First-principles data

Task: estimate the DFT-LDA result for the (001) surface of Li4NH in I41/a (9.8 Å film).
Answer: EA 1.65 eV

Task: estimate the HSE06@PBE result for AsGaInP(010) in Pmc2_1, #26 (slab thickness = 7.2 Å).
Answer: EA 3.59 eV

Q: What does HSE06 hybrid DFT give for the (11-20) surface of CuPt-ordered GaAlAs2 in R3m (6.0 Å film)?
A: The EA is 4.78 eV.

Task: estimate the AM05 result for the (010) surface of ZrTiO4 in P21/m (5.8 Å film).
Answer: EA 3.33 eV